DFT results

A neutral F interstitial defect (F_i) in ordered CuGa0.5Al0.5O2 (Pmma) (32 atoms/cell) was studied in mBJ, where its total magnetization of the cell equals 1 Bohr magnetons and its max. atomic spin moment m_s equals 0.420 Bohr magnetons.
Ge substituting for W (GeW) in monoclinic zinc tungstate (1 in every 4 substituted) was studied in DFT-PBEsol, where its total magnetization of the cell equals 2 Bohr magnetons and its max. atomic spin moment m_s equals 0.446 Bohr magnetons.